Ca2Ni12P7 (No. 174)
functional: r2SCAN meta-GGA
a-axis resistivity at 300 K: 170 μΩ·cm
ρ (I ∥ c) at 300 K: 50 μΩ·cm

IrSi2Zr2 (No. 127)
functional: r2SCAN meta-GGA
a-axis resistivity at 300 K: 120 μΩ·cm
ρ (I ∥ c) at 300 K: 47 μΩ·cm

Mn3Pd5 (Cmmm)
functional: DFT (PBEsol)
a-axis resistivity at 300 K: 9.2 μΩ·cm
300 K resistivity in the b direction: 8.2 μΩ·cm
ρ (I ∥ c) at 300 K: 9.6 μΩ·cm

N2OZr6 (No. 58)
functional: r2SCAN meta-GGA
a-axis resistivity at 300 K: 120 μΩ·cm
300 K resistivity in the b direction: 120 μΩ·cm
ρ (I ∥ c) at 300 K: 240 μΩ·cm

Hf2Au (I4/mmm)
functional: r2SCAN meta-GGA
a-axis resistivity at 300 K: 20 μΩ·cm
ρ (I ∥ c) at 300 K: 25 μΩ·cm

TbAu2Al2 (P4/nmm)
functional: r2SCAN meta-GGA
a-axis resistivity at 300 K: 16 μΩ·cm
ρ (I ∥ c) at 300 K: 25 μΩ·cm

CaCo2Si2 (No. 139)
functional: r2SCAN meta-GGA
a-axis resistivity at 300 K: 14 μΩ·cm
ρ (I ∥ c) at 300 K: 8.4 μΩ·cm

TiGeSb (P4/nmm)
functional: r2SCAN meta-GGA
a-axis resistivity at 300 K: 19 μΩ·cm
ρ (I ∥ c) at 300 K: 72 μΩ·cm

TiGeSi (Cmcm)
functional: r2SCAN meta-GGA
a-axis resistivity at 300 K: 17 μΩ·cm
300 K resistivity in the b direction: 49 μΩ·cm
ρ (I ∥ c) at 300 K: 15 μΩ·cm

GeN3Ti4 (No. 194)
functional: r2SCAN meta-GGA
a-axis resistivity at 300 K: 30 μΩ·cm
ρ (I ∥ c) at 300 K: 38 μΩ·cm

B2FeMn2 (No. 127)
functional: DFT (PBEsol)
a-axis resistivity at 300 K: 30 μΩ·cm
ρ (I ∥ c) at 300 K: 39 μΩ·cm

WRh3 (P63/mmc)
functional: PBEsol + spin-orbit coupling
a-axis resistivity at 300 K: 22 μΩ·cm
ρ (I ∥ c) at 300 K: 18 μΩ·cm

tin sesquiselenide (No. 164)
functional: PBEsol + spin-orbit coupling
a-axis resistivity at 300 K: 71 μΩ·cm
ρ (I ∥ c) at 300 K: 75 μΩ·cm

N3Sc2Ti (No. 139)
functional: r2SCAN meta-GGA
a-axis resistivity at 300 K: 21 μΩ·cm
ρ (I ∥ c) at 300 K: 15 μΩ·cm

Mn2FeGe3 (Cmmm)
functional: DFT (PBEsol)
a-axis resistivity at 300 K: 40 μΩ·cm
300 K resistivity in the b direction: 52 μΩ·cm
ρ (I ∥ c) at 300 K: 5.0 μΩ·cm

Al2Co2Ge (No. 164)
functional: r2SCAN meta-GGA
a-axis resistivity at 300 K: 9.8 μΩ·cm
ρ (I ∥ c) at 300 K: 17 μΩ·cm